Computed values

1. GaAl5P4As2 (space group Cm): GFN1-xTB (tight binding) cell volume per atom 21.6 Å^3/atom
2. Br4I2K2Ti (space group C2/m): MVS onset of the high-absorption region (α ≥ 10/μm) 1.814 eV, reflectance R at λ = 589 nm 17.89 %, real refractive index (589 nm) 1.950, extinction coefficient k at 589 nm 0.892, real refractive index (193 nm) 1.409, extinction coefficient k at 193 nm 0.373
3. BaO3Zr (space group I4/mcm), +2.25% shear strain between [100] and [001]: optPBE-vdW (remark: doubtful) harmonic average of the effective mass of holes over crystal directions 1.634 mₑ
4. Pb7S8Sn (space group Fm-3m): DFT-r2SCAN (remark: doubtful: the gap is so narrow that the bands may be inverted) harmonic average of the effective mass of holes over crystal directions 0.081 mₑ
5. ordered GaTe0.625Se0.375 (space group Pm), Pm order with 53% unlike pairs: PBEsol+D3(BJ) (remark: doubtful: it includes the strain energy of another functional's geometry) formation energy per atom -0.34 eV atom⁻¹
6. ordered Zn0.5Cd0.5Te (space group P-4m2), -3% uniaxial strain along [110]: bond-order (force field) cell volume per atom 30.3 Å^3/atom
7. ClH (space group Pnma), at 1.5 GPa: TASK CBM effective mass 0.81 mₑ
8. Bi4Pt4Ti3 (space group I-42m), -2% biaxial strain in the (100) plane: DFT-r2SCAN cell volume per atom 22.5 Å^3/atom
9. FeIO6Rb (space group P312): PBEsol+U+SOC total magnetic moment per atom 0.44 μ_B/atom
10. La2YScO6 (space group P-6m2), -2% uniaxial strain along [0001]: PET-OMat-S (machine-learned potential) energy relative to the unstrained structure 7.269 meV per atom, uniaxial normal stress (compression negative) -5.910 GPa
11. Co3Cu6Ni2Rh (space group I4/mmm): DFT-PBEsol density of states within about 0.4 eV of the Fermi energy 1.186 states/eV per atom, electron spin polarization in an energy window around EF -67.44 %, Voigt–Reuss–Hill shear modulus 68.19 GPa, Young's modulus E in the Hill approximation 183.6 GPa, elastic stiffness c11 251.6 GPa, elastic stiffness c12 180.8 GPa
12. Ge3Mo2Si3Ti (space group C2): MS2 density of states within about 0.2 eV of the Fermi energy 0.364 states/eV per atom
13. RuW2 (space group Cmcm): BLYP calculated bandgap energy 0.00 eV
14. Ni2PtTi (space group P4/mmm): LAK (remark: doubtful: it includes the strain energy of another functional's geometry) formation energy per atom -0.60 eV atom⁻¹
15. PbSbSe2I (space group C2/m): PET-MAD-S 1.6+D3(BJ) (machine-learned potential) cell volume per atom 32.6 Å^3/atom
16. B2NP (space group P-6m2), Pmm2 order with 0% unlike pairs: DFT (LDA) (remark: doubtful: it includes the strain energy of another functional's geometry) E − E(Amm2 ordering) 420.9 meV per atom